DFT results

Task: estimate the DFT-r2SCAN result for a Sc3Ru3As2P(10-10) slab (#189) (outermost layer Sc, subsurface As).
Answer: surface energy γ 1.8 J/m²

Q: What does r2SCAN+U give for the (12-1) surface of Ca2MnTaO6 (P21/m) (ending in half a plane of O over half a plane of O and 2 O)?
A: The surface energy γ is 1.1 J/m².

Task: estimate the DFT-r2SCAN result for the (214) surface of V4O7 (P-1) (ending in half a plane of O over half a plane of O and V4O3).
Answer: surface energy γ 1.2 J/m²

Q: What does DFT-r2SCAN give for a SrBi2B4O10(01-1) slab (#2) (outermost layer O, subsurface O and Bi)?
A: The surface energy γ is 0.6 J/m².

Task: estimate the DFT-r2SCAN result for a MgGa4O7(40-1) slab (#15) (outermost layer MgGa4O7, subsurface MgGa4O7).
Answer: surface energy γ 1.3 J/m²

Task: estimate the DFT-r2SCAN result for a NaSrBO3(001) slab (#14) (outermost layer Na, subsurface O).
Answer: surface energy γ 0.7 J/m²

Q: What does DFT-r2SCAN give for an YPdPtSi2(100) slab (#129) (outermost layer YPdPtSi2, subsurface YPdPtSi2)?
A: The surface energy γ is 1.5 J/m².

Q: What does DFT-r2SCAN give for a Sc8C2N3(110) slab (#12) (outermost layer 2 Sc, subsurface CN)?
A: The surface energy γ is 1.7 J/m².